Compound, Symmetry, System, Functional, Remark, Result, experiment
trigonal MoWAs2Br2, "P3m1, no. 156", -, SevenNet-0+D3(BJ) (machine-learned potential), doubtful: it relaxed to a cell whose proportions differ from the given one's by over 8%, cell volume per atom 21 Å^3/atom, -
tetragonal Al2MgSe2S2, "P-4, no. 81", (2+2) SL, PBEsol, -, formation enthalpy -1.1 eV atom⁻¹, -
TiIr, P4/mmm, -, PBEsol+DMFT, -, maximum long-time d-shell magnetic moment in the paramagnetic phase 0.140 μ_B; maximum short-time (τ = 0) d-shell moment 1.571 μ_B; quasiparticle mass enhancement 1.125, -
rhombohedral Sc2CdO, "R-3m, no. 166", -, HISS, -, DOS within ~0.4 eV of EF 0.416 states/eV per atom, -
monoclinic BiLuO4, "C2/c, no. 15", -, PBEsol, -, bulk elastic modulus 144 GPa, -
tetragonal AgGaS2 (silver gallium disulfide), "P-4m2, no. 115", -, optPBE-vdW, -, calculated bandgap energy 0.5 eV, "AgGaS2 (chalcopyrite, I-42d): band gap = 2.55 eV"
monoclinic MoTa2ZrS8, "Cm, no. 8", -, optPBE-vdW, -, DOS within ~0.4 eV of EF 0.525 states/eV per atom, -
hexagonal ScHBr2, "P6_3/mmc, no. 194", -, MS0, -, direction-averaged hole mass mh (harmonic mean) 1.570 m_0, -